Calculations on F on O's site next to a vacancy of Mg in MgO (space group Fm-3m) (in its lowest form at each charge) with HSEsol (remark: not checked against measurements) yield a defect relaxation volume in charge state +1 at EF = E_VBM of 2.1 Å3 and a relaxation volume at charge +1, Fermi level at the bottom of the conduction band of 12.2 Å3.
Calculations on Ti on Li's site in ferroelectric LiNbO3 (space group R3c) with HSE06 yield a nearest-neighbour Ti–O distance, charge state 0 of 1.93 Å and a distance of the Ti atom from the lattice site, charge 0 of 0.16 Å.
With r2SCAN+rVV10//rev-vdW-DF2, we obtain for the reaction Ru(dmbd)* + O* → Ru* + CH3C(CH2)C(CH2)(CH3)O* on Ru(10-11) (dmbd: 2,3-dimethylbutadiene) (remark: this method puts whole depositions too far uphill) a reaction energy for separately adsorbed reactants and products of 1.00 eV.
With r2SCAN+rVV10, we obtain for MoO2Cl2 adsorbed on a full inhibitor layer of (dimethylamino)trimethylsilane (bound by SiMe3(NMe2) → SiC4H12N* + CH3*; 0.9 per nm²) on clean amorphous Al2O3 (cell footprint 1.11 nm²) (remark: not checked against measurements; includes a rearrangement of the surface; one patch of a glass that a learned potential made) an adsorption energy of the intact molecule, negative when bound of -1.77 eV.
Calculations on an O atom (bonded to 3 In and 1 Zn; 3.88 Å from the defect) at interstitial H (charge -1; as H on metal; nearest metals Ga at 1.6 Å, Ga at 2.1 Å, Ga at 3.1 Å, In at 3.2 Å and In at 3.2 Å) in amorphous phase of In-Ga-Zn-O with 3:1:1 cation stoichiometry with r2SCAN (remark: not checked against measurements; a learned potential made the glass; usually not the lowest form at this charge; without the cell's charged background, about 0.2 eV higher per unit of positive charge; with the core hole its sign may differ) yield an O 1s binding energy shift in the initial-state approximation, relative to the O mean in the pristine film of -0.22 eV and an initial-state chemical shift of the O 1s XPS binding energy from the same atom's defect-free value of 0.00 eV.
Calculations on Ga-doped wurtzite AlN with Ga on 33.3% of cation sites (fully relaxed Al32Ga16N48 supercell, one special quasi-random structure) with PBEsol (remark: the same calculation in r2SCAN+rVV10 missed its lab check) yield an ε∞ (E ⊥ c) of 4.92 and a high-frequency dielectric constant parallel to the c axis of 5.12.
Calculations on N on the O site in beta-Ga2O3 (on O bonded to 3 Ga at 1.91 Å on average, magnetization 1 μB per cell at charge +2 and 0 μB per cell at charge +1, not the lowest-energy form at charge +1) with r2SCAN + one-dimensional multiphonon theory with HSE06 coupling (remark: other routes probably dominate; such values missed their lab check badly, and real capture can be far faster) yield a direct multiphonon electron capture cross-section at room temperature, charge state +2 of 1.3e-14 cm².
Calculations on a Mo atom (in F5Mo; bonded to 5 F, and to 2 O of the surface) of reacted MoF6 (split into F5Mo (on Hf and O) and F (on Hf)) on bare monoclinic-phase HfO2 (-111) substrate (θ = 0.76 nm⁻²) with HSE06 ΔSCF on r2SCAN+rVV10 geometries (remark: its lab check passed, but had no case like this; its calibration, in a metal, may not carry over; other products may be lower; less sure, as electrons probably drifted into a level that the hole pulls down; functionals disagree widely; less sure for a transition metal in a compound) yield a Mo 3d5/2 binding energy (referenced to the vacuum level of the adsorbate-free surface, calibrated to one measured line) of 240.81 eV.